First-principles data

PBEsol run on YCo₂In [Pmma, No. 51] finished: volume = 17.2 Å³/atom
PET-OMAD-S (machine-learned potential) run on BaMg₂AgSi [I4mm, No. 107], +3% biaxial strain in the (001) plane finished: volume = 25.2 Å³/atom
r2SCAN run on MnFeIr₂Co₂Pb₂ [P-4m2, No. 115] finished: volume = 15.5 Å³/atom
r2SCAN run on Ti₂Ni₃Si₄ [P-3m1, No. 164] finished: volume = 14.0 Å³/atom
r2SCAN+rVV10 run on Cu₂Sn₃ZnO₆ [P4mm, No. 99] finished: volume = 14.4 Å³/atom
LDA run on Cl₃F [Cmc2₁, No. 36] finished: volume = 19.4 Å³/atom
WC run on In2Sc3GaN6 [Pm] finished: volume = 11.5 Å³/atom
GFN1-xTB (tight binding) run on WSnPt2S8 [C2/m] finished: volume = 20.3 Å³/atom